Calculated properties

| formula | system | theory | remark | result |
|---|---|---|---|---|
| amorphous Ga₂O₃ | Ga atom (bonded to 4 O; 3.01 Å from the defect) at interstitial H (charge +1; as a hydroxyl; nearest metals Ga at 2.5 Å, Ga at 2.6 Å, Ga at 2.9 Å, Ga at 3.0 Å and Ga at 3.3 Å) | LAK on r2SCAN geometries | such values missed their lab check; a learned potential made the glass | ⁷¹Ga quadrupole coupling constant (C_Q) 11.0 MHz |
| non-crystalline In–Ga–Zn oxide with [In]:[Ga]:[Zn] = 1:2:1 | Ga atom (bonded to 4 O; 2.77 Å from the defect) at interstitial H (charge +1; as a hydroxyl; nearest metals Zn at 2.4 Å, Ga at 2.4 Å, In at 2.4 Å, Ga at 2.8 Å and In at 2.8 Å) | HSE06 on r2SCAN geometries | such values missed their lab check; a learned potential made the glass | ⁷¹Ga quadrupole coupling constant (C_Q) -12.4 MHz |
| amorphous InGaZnO4 of low density (4.75 g/cm³) | Ga atom (bonded to 4 O at 1.81 to 1.95 Å), defect-free, quenched sample 1 | r2SCAN with semicore states | such values missed their lab check; a learned potential made the glass | ⁷¹Ga quadrupole coupling constant (C_Q) 26.6 MHz |
| amorphous oxide of Ga and Zn in the atomic ratio 2:1 | Ga atom (bonded to 4 O; 3.78 Å from the defect) (the higher in coupling of 2 such) at an O vacancy (charge 0; the missing O was bonded to 3 Ga; nearest metals Ga at 1.4 Å, Ga at 1.6 Å, Ga at 2.3 Å, Zn at 3.2 Å and Ga at 3.3 Å) | HSE06 on r2SCAN geometries | such values missed their lab check; a learned potential made the glass | ⁷¹Ga quadrupole coupling constant (C_Q) 21.9 MHz |
| non-crystalline In–Ga–Zn oxide with [In]:[Ga]:[Zn] = 2:3:1 | Ga atom (bonded to 5 O; 3.81 Å from the defect) at interstitial H (charge -1; as a hydroxyl; nearest metals Ga at 2.3 Å, Ga at 2.4 Å, Ga at 2.5 Å, In at 2.5 Å and In at 2.8 Å) | HSE06 on r2SCAN geometries | such values missed their lab check; a learned potential made the glass; it may ionize in a larger cell; metals trap two of the electrons, and in HSE06 such forms are almost never as stable as charge +1 | ⁷¹Ga quadrupole coupling constant (C_Q) 15.8 MHz |
| amorphous In-Ga-Zn oxide (In:Ga:Zn = 1:1:4) | Ga atom (bonded to 4 O; 3.59 Å from the defect) at an O vacancy (charge 0; the missing O was bonded to 1 In and 3 Zn; nearest metals Zn at 1.5 Å, Zn at 1.7 Å, In at 1.9 Å, Zn at 2.5 Å and Zn at 3.6 Å) | LAK on r2SCAN geometries | such values missed their lab check; a learned potential made the glass | ⁷¹Ga quadrupole coupling constant (C_Q) 11.0 MHz |
| amorphous oxide of Ga and Zn in the atomic ratio 5:1 | Ga atom (bonded to 4 O; 3.04 Å from the defect) at an O vacancy holding one H (charge +1; as H on metal; the missing O was bonded to 3 Ga; nearest metals Ga at 1.7 Å, Ga at 1.8 Å, Ga at 2.2 Å, Ga at 3.5 Å and Ga at 3.5 Å) | HSE06 on r2SCAN geometries | such values missed their lab check; a learned potential made the glass | ⁷¹Ga quadrupole coupling constant (C_Q) 20.8 MHz |
| non-crystalline In–Ga–Zn oxide with [In]:[Ga]:[Zn] = 1:3:2 | Ga atom (bonded to 4 O; 3.52 Å from the defect) at interstitial H (charge -1; as a hydroxyl; nearest metals Zn at 2.5 Å, In at 2.7 Å, Ga at 2.8 Å, In at 2.8 Å and In at 3.0 Å) | r²SCAN | such values missed their lab check; a learned potential made the glass; metals trap two of the electrons, and in HSE06 such forms are almost never as stable as charge +1; includes a lasting rearrangement of the glass | ⁷¹Ga quadrupole coupling constant (C_Q) -11.0 MHz; asymmetry ηQ of the quadrupole coupling tensor 0.35 |